[Stillinger-Weber (force field)] ordered CdS0.2Te0.6Se0.2 (No. 6): K_0 = 48 GPa